HfVCr₂N₂ [Amm2] / MACE-MPA-0 (machine-learned potential) / lowest optical phonon at the zone centre (negative if imaginary) -36.24 cm⁻¹